{"formula": "Tl2PtBr2Cl2", "sg": "Pmm2", "xc": "r2SCAN with spin–orbit coupling", "valence spin splitting [meV]": 0.00, "valence spin splitting coefficient α [eV Å]": 0.06, "conduction spin splitting [meV]": 0.00}
{"formula": "CrSc₆O₁₂", "sg": "R-3", "xc": "r2SCAN with spin–orbit coupling", "valence spin splitting [meV]": 0.00, "valence spin splitting coefficient α [eV Å]": 0.00, "conduction spin splitting [meV]": 0.00, "conduction spin splitting coefficient α [eV Å]": 0.00}
{"formula": "CsYSe₂O₈", "sg": "P-3", "xc": "r2SCAN with spin–orbit coupling", "valence spin splitting [meV]": 0.00, "valence spin splitting coefficient α [eV Å]": 0.00, "conduction spin splitting [meV]": 0.00, "conduction spin splitting coefficient α [eV Å]": 0.00}
{"formula": "monoclinic YKRb₂F₆", "xc": "r2SCAN with spin–orbit coupling", "valence spin splitting [meV]": 0.00, "valence spin splitting coefficient α [eV Å]": 0.00, "conduction spin splitting [meV]": 0.00, "conduction spin splitting coefficient α [eV Å]": 0.00}
{"formula": "Zn6VO4(PO4)3", "sg": "P1", "xc": "r2SCAN with spin–orbit coupling", "valence spin splitting [meV]": 0.00, "conduction spin splitting [meV]": 0.00}
{"formula": "β-Lu₂Si₂O₇", "xc": "r2SCAN with spin–orbit coupling", "valence spin splitting [meV]": 0.00, "valence spin splitting coefficient α [eV Å]": 0.00, "conduction spin splitting [meV]": 0.00, "conduction spin splitting coefficient α [eV Å]": 0.00}
{"formula": "C₁₃H₁₇ClN₂O₃S", "sg": "P-1", "xc": "r2SCAN with spin–orbit coupling", "valence spin splitting [meV]": 0.00, "valence spin splitting coefficient α [eV Å]": 0.00, "conduction spin splitting [meV]": 0.00, "conduction spin splitting coefficient α [eV Å]": 0.00}
{"formula": "LuRbF₄", "sg": "Cmcm", "xc": "r2SCAN with spin–orbit coupling", "valence spin splitting [meV]": 0.00, "valence spin splitting coefficient α [eV Å]": 0.00, "conduction spin splitting [meV]": 0.00, "conduction spin splitting coefficient α [eV Å]": 0.00}
{"formula": "C₁₉H₁₉NO", "sg": "Cc", "xc": "r2SCAN with spin–orbit coupling", "valence spin splitting [meV]": 0.00, "conduction spin splitting [meV]": 0.00}
{"formula": "PbHgRb₂", "sg": "Cmcm", "xc": "r2SCAN with spin–orbit coupling", "valence spin splitting [meV]": 0.00, "valence spin splitting coefficient α [eV Å]": 0.00, "conduction spin splitting [meV]": 0.00, "conduction spin splitting coefficient α [eV Å]": 0.00}
{"formula": "ZnHgS₂", "sg": "Pnma", "xc": "r2SCAN with spin–orbit coupling", "valence spin splitting [meV]": 0.00, "valence spin splitting coefficient α [eV Å]": 0.00, "conduction spin splitting [meV]": 0.00, "conduction spin splitting coefficient α [eV Å]": 0.00}
{"formula": "Na5Al(PO4)2F2", "sg": "P-3", "xc": "r2SCAN with spin–orbit coupling", "valence spin splitting [meV]": 0.00, "valence spin splitting coefficient α [eV Å]": 0.00, "conduction spin splitting [meV]": 0.00, "conduction spin splitting coefficient α [eV Å]": 0.00}
{"formula": "C₇H₁₃IO₅", "sg": "C2", "xc": "r2SCAN with spin–orbit coupling", "valence spin splitting [meV]": 39, "valence spin splitting coefficient α [eV Å]": 0.19, "conduction spin splitting [meV]": 25}
{"formula": "RaPdO2", "sg": "Cmcm", "xc": "r2SCAN with spin–orbit coupling", "valence spin splitting [meV]": 0.00, "valence spin splitting coefficient α [eV Å]": 0.00, "conduction spin splitting [meV]": 0.00, "conduction spin splitting coefficient α [eV Å]": 0.00}
{"formula": "PuK₂Rb₂O₆", "sg": "C2/m", "xc": "r2SCAN with spin–orbit coupling", "valence spin splitting [meV]": 0.00, "valence spin splitting coefficient α [eV Å]": 0.00, "conduction spin splitting [meV]": 0.00, "conduction spin splitting coefficient α [eV Å]": 0.00}
{"formula": "In₂BiSbO₈", "sg": "Cmmm", "xc": "r2SCAN with spin–orbit coupling", "valence spin splitting [meV]": 0.00, "valence spin splitting coefficient α [eV Å]": 0.00, "conduction spin splitting [meV]": 0.00, "conduction spin splitting coefficient α [eV Å]": 0.00}
{"formula": "Li8P2Se", "sg": "Immm", "xc": "r2SCAN with spin–orbit coupling", "valence spin splitting [meV]": 0.00, "valence spin splitting coefficient α [eV Å]": 0.00, "conduction spin splitting [meV]": 0.00, "conduction spin splitting coefficient α [eV Å]": 0.00}
{"formula": "Mg2TeSe", "sg": "R-3m", "xc": "r2SCAN with spin–orbit coupling", "valence spin splitting [meV]": 0.00, "valence spin splitting coefficient α [eV Å]": 0.00, "conduction spin splitting [meV]": 0.00, "conduction spin splitting coefficient α [eV Å]": 0.00}
{"formula": "RuTeSe", "sg": "Fdd2", "xc": "r2SCAN with spin–orbit coupling", "valence spin splitting [meV]": 10, "conduction spin splitting [meV]": 8, "conduction spin splitting coefficient α [eV Å]": 0.16}
{"formula": "alpha-NH₄B₅O₆(OH)₄·2H₂O", "xc": "r2SCAN with spin–orbit coupling", "valence spin splitting [meV]": 0.00, "conduction spin splitting [meV]": 0.00}
{"formula": "Li₂NaBO₃", "sg": "P2₁/c", "xc": "r2SCAN with spin–orbit coupling", "valence spin splitting [meV]": 0.00, "valence spin splitting coefficient α [eV Å]": 0.00, "conduction spin splitting [meV]": 0.00, "conduction spin splitting coefficient α [eV Å]": 0.00}
{"formula": "PaAuCl₆", "sg": "P-1", "xc": "r2SCAN with spin–orbit coupling", "valence spin splitting [meV]": 0.00, "valence spin splitting coefficient α [eV Å]": 0.00, "conduction spin splitting [meV]": 0.00, "conduction spin splitting coefficient α [eV Å]": 0.00}
{"formula": "La4Zr3O12", "sg": "P-1", "xc": "r2SCAN with spin–orbit coupling", "valence spin splitting [meV]": 0.00, "valence spin splitting coefficient α [eV Å]": 0.00, "conduction spin splitting [meV]": 0.00, "conduction spin splitting coefficient α [eV Å]": 0.00}
{"formula": "Cs3NaBe2H8", "sg": "P-3m1", "xc": "r2SCAN with spin–orbit coupling", "valence spin splitting [meV]": 0.00, "valence spin splitting coefficient α [eV Å]": 0.00, "conduction spin splitting [meV]": 0.00, "conduction spin splitting coefficient α [eV Å]": 0.00}